First-principles data

tetragonal MgHfBi (100) (P4/nmm), film thickness 6.5 Å
functional: LDA
work function φ: 4.09 eV

TaV₅W₆, (001)-cut slab, thickness ≈ 13 Å, indexed as {110} in the underlying cubic cell
functional: PBEsol
work function φ: 4.86 eV

monoclinic W₂CoNi (010) (C2/m), film thickness 5.5 Å
functional: HSE06
remark: doubtful
work function φ: 4.00 eV

TaNbInC (P-6m2), (11-20) surface, 7.9 Å film
functional: r²SCAN
work function φ: 3.78 eV